Simulation summary

formula	system	functional	remark	result
glassy Ga<sub>2</sub>O<sub>3</sub>	Ga atom (bonded to 4 O; 3.65 Å from the defect) at an O vacancy holding two H (charge 0; as two H on metals; the missing O was bonded to 4 Ga; nearest metals Ga at 1.8 Å, Ga at 2.1 Å, Ga at 2.2 Å, Ga at 2.3 Å and Ga at 3.2 Å)	HSE06 on r2SCAN geometries	such values missed their lab check; a learned potential made the glass	⁷¹Ga quadrupolar coupling constant C_Q -19.5 MHz
gas-phase reaction Ba(tfac)2 → Ba(tfac) + tfac	tfac: trifluoroacetylacetonato	ωB97M(2)//PBE0-D3(BJ)	not checked against measurements	bond dissociation enthalpy (BDE) at 298 K 500.5 kJ/mol